First-principles data

Crystal, Symmetry, System, Theory, Result
strontium molybdenum aluminum oxide Sr4MoAlO8, Cmmm, "neutral O vacancy defect (next to 1 Al), 28-atom cell, from the pure elements", DFT (PBEsol), formation energy 5.1 eV
cadmium mercury zinc selenide Cd2HgZn3Se6, P3m1, -, DFT (PBEsol), bulk modulus B_0 56 GPa